Simulation summary

product complex of the vapor-phase ligand redistribution MoOF4 + SiH2Cl2 → MoOClF3 + SiH2ClF, singlet; ωB97X-D3(BJ); Si–F separation for the bond created by the reaction 1.63 Å; Mayer bond order (MBO) of the Si–F bond created during the reaction 0.92
RhSi (Pnma), vacant Rh site; DFT-PBEsol (remark: the same calculation in r2SCAN missed its lab check on diffusion in compounds); E_f,eff (300 °C, stoichiometric composition) 2.22 eV
a-InZnO (In:Zn = 1:1), O atom (neighbours In at 2.05 Å (which has 4 O), Zn at 2.10 Å (4 O), Zn at 2.11 Å (4 O), In at 2.19 Å (5 O); 2.87 Å from the defect) at an O vacancy (charge +1; the missing O was bonded to 4 In; nearest metals In at 2.1 Å, In at 2.3 Å, In at 2.4 Å, In at 2.4 Å and Zn at 3.3 Å); LAK on r²SCAN geometries (remark: a learned potential made the glass; it may ionize in a larger cell; this form is never the stable one in HSE06); atomic s spin population ρ_s in the PAW sphere 0.004 electrons; atomic p spin population (PAW sphere) 0.034 electrons
a Ga dangling bond (backed by three As) with added Cl near the interface of Al2O3 on In0.5Ga0.5As(110), 0.8 Å into the In0.5Ga0.5As from interface 2, the lower (110) face of In0.5Ga0.5As against Al2O3; HISS (remark: one site in one model; the site was built around H, so may be tight; a lower structure may be missing; the passivant also bonds to other atoms; includes a wider rearrangement of the stack; not checked against measurements); E_pass (vs. Cl2 molecules, E_F at In0.5Ga0.5As midgap, exothermic if negative) -2.56 eV; passivation reaction energy (negative if exothermic) from HCl, releasing 1/2 H2 (Fermi level at mid-gap of In0.5Ga0.5As) -1.54 eV
CuAu-type In0.5Ga0.5As, Zn dopant on a Ga site, In and Ga in alternate (001) planes (the real alloy is mostly random), charge -1, atom: In with 4 As at 2.60 to 2.64 Å, 4.1 Å from the defect; DFT (r2SCAN); ground-state partial charge on indium from Bader analysis 0.70 e; change in In Bader charge relative to the perfect crystal -0.01 e
gas-phase reaction Ir(mmp)3 → Ir(mmp)2 + mmp, mmp: 1-methoxy-2-methyl-2-propoxo; PBE0-D3(BJ) (remark: not checked against measurements); bond dissociation energy at 298 K (as an enthalpy) 209.9 kJ/mol; ΔS(298 K, 1 bar) for the reaction 239 J/(mol K)
Sr2Pd3P3 (Immm), r2SCAN structure, axes a < b < c; DFT (r2SCAN); ρ₀λ product along a (constant mean free path approximation) 20.9 ×10⁻¹⁶ Ω m²; resistivity–mean free path product for transport along b, constant-λ approximation 22.6 ×10⁻¹⁶ Ω m²; ρλ along the c axis at constant λ 60.3 ×10⁻¹⁶ Ω m²; ρ·λ (constant-MFP model, with ρ taken as 3/Tr σ) 27.6 ×10⁻¹⁶ Ω m²
Pd (Fm-3m), in shear on (111) along [1-10], other stresses relaxed; DFT (r2SCAN) (remark: a lower, probably false magnetic state was set aside); stored elastic energy under 1.4% shear deformation 0.2 meV per atom; stored elastic energy under 3.5% shear deformation 1.5 meV per atom; stored elastic energy under 7% shear deformation 5.3 meV per atom; stored elastic energy under 7.9% shear deformation 6.5 meV per atom; stored elastic energy under 8.8% shear deformation 7.6 meV per atom; stored elastic energy under 10.5% shear deformation 10.0 meV per atom